compound, symmetry, system, experiment, functional, remark, result
InAl3N3Sb, #156, -, -, LDA, -, density of states within about 0.2 eV of the Fermi energy 0.145 states/eV per atom
CSi4, #44, -, -, TPSS, -, density of states within about 0.2 eV of the Fermi energy 0.052 states/eV per atom
VNb3C2N2, #156, -, -, GGA-PBEsol, -, density of states within about 0.2 eV of the Fermi energy 0.577 states/eV per atom; Hill shear modulus 171.9 GPa; Hill Young's modulus E_H 435.0 GPa; elastic constant C11 540.8 GPa; elastic constant C12 198.8 GPa; elastic constant C13 130.6 GPa
CoNi4, R-3m, -, -, r2SCAN-L, -, density of states within about 0.2 eV of the Fermi energy 1.228 states/eV per atom; spin polarization near the Fermi level -75.10 %; maximum spin magnetic moment on a single atom 1.729 μB
Ti5NbC2As2, #38, -, -, vdW-DF2, -, density of states within about 0.2 eV of the Fermi energy 0.450 states/eV per atom
YTi2Ge4 (yttrium titanium germanide), #71, on the lattice of YSc2Ge4, -, GGA-PBEsol, -, density of states within about 0.2 eV of the Fermi energy 0.638 states/eV per atom
Mo-Ir compound MoIr7, #187, on the lattice of MoCo7, -, PBEsol+SOC, doubtful, density of states within about 0.2 eV of the Fermi energy 0.645 states/eV per atom
Co-Ag-Cu-Al compound Co2AgCuAl6, #156, at 12 GPa, -, AM05, -, density of states within about 0.2 eV of the Fermi energy 0.345 states/eV per atom
Ta-Cu-Al compound Ta5CuAl4, #123, -, -, GGA-PBEsol, -, density of states within about 0.2 eV of the Fermi energy 0.502 states/eV per atom
TaS2 (tantalum disulfide), -, ultrathin sheet, -, WC, -, density of states within about 0.2 eV of the Fermi energy 0.778 states/eV per atom
Mo-Au compound MoAu2, #63, -, -, N12, -, density of states within about 0.2 eV of the Fermi energy 0.896 states/eV per atom
ScHfAu4Si2 (scandium hafnium gold silicide), #38, -1.6% biaxial strain in the (001) plane, -, HSE, -, density of states within about 0.2 eV of the Fermi energy 0.208 states/eV per atom; E_strain 7.370 meV/atom; average of the two in-plane principal stresses (tension taken as positive) -4.346 GPa
Mg-Sc-Fe compound MgSc2Fe, #123, "+2% biaxial strain in the (001) plane, other dimensions held", -, r²SCAN, -, density of states within about 0.2 eV of the Fermi energy 0.345 states/eV per atom; E_strain 9.191 meV/atom; average of the two in-plane principal stresses (tension taken as positive) 3.635 GPa
SrNi2P2 (strontium nickel phosphide), #139, -1.2% biaxial strain in the (110) plane, -, r²SCAN, -, density of states within about 0.2 eV of the Fermi energy 0.589 states/eV per atom; E_strain 1.712 meV/atom; average of the two in-plane principal stresses (tension taken as positive) -1.354 GPa
MnAl, P4/mmm, +1.5% uniaxial strain along [110], "unstrained MnAl (τ, P4/mmm): ordered moment = 1.94 μB (for Mn)", BLYP, -, density of states within about 0.2 eV of the Fermi energy 0.541 states/eV per atom; avg. Fermi velocity v_F 4.616 10⁵ m/s; spin polarization near the Fermi level -41.20 %; maximum spin magnetic moment on a single atom 2.205 μB
MoZn5, P-62m, -, -, HSE, -, density of states within about 0.2 eV of the Fermi energy 0.362 states/eV per atom; Hill shear modulus 44.63 GPa; Hill Young's modulus E_H 117.5 GPa; elastic constant C11 143.1 GPa; elastic constant C12 91.72 GPa; elastic constant C13 69.27 GPa
Sc-Zr-Cd compound Sc4ZrCd5, #123, on the lattice of Sc4ZrZn5, -, WC, -, density of states within about 0.2 eV of the Fermi energy 1.093 states/eV per atom
InGeBi, #8, -, -, r²SCAN, -, density of states within about 0.2 eV of the Fermi energy 0.413 states/eV per atom
AuSb2 (gold diantimonide), #225, -, -, GGA-PBEsol, -, density of states within about 0.2 eV of the Fermi energy 0.326 states/eV per atom; avg. Fermi velocity v_F 11.23 10⁵ m/s; elastic constant C11 94.50 GPa; elastic constant C12 78.84 GPa; elastic constant C44 -8.41 GPa
6R-tantalum diselenide, -, at 1.5 GPa, -, rVV10, -, density of states within about 0.2 eV of the Fermi energy 0.646 states/eV per atom
Mn-Rh-In compound MnRh2In, #123, -2% biaxial strain in the (001) plane, -, HSE, -, density of states within about 0.2 eV of the Fermi energy 0.189 states/eV per atom; spin polarization near the Fermi level -12.52 %; maximum spin magnetic moment on a single atom 4.281 μB; E_strain 10.49 meV/atom; average of the two in-plane principal stresses (tension taken as positive) -5.461 GPa
Ti, P6/mmm, "+1% uniaxial strain along [0001], other dimensions held", -, optB88-vdW, "doubtful: the average over energy may be far from the value at the Fermi level itself, and can even change the other way", density of states within about 0.2 eV of the Fermi energy 1.075 states/eV per atom
Fe-Co-Ni compound FeCoNi, #38, on the lattice of FePtNi, -, r²SCAN, -, density of states within about 0.2 eV of the Fermi energy 0.742 states/eV per atom; spin polarization near the Fermi level -63.04 %; maximum spin magnetic moment on a single atom 3.128 μB
Ag5Si (silver silicide), #38, -, -, SOGGA, -, density of states within about 0.2 eV of the Fermi energy 0.317 states/eV per atom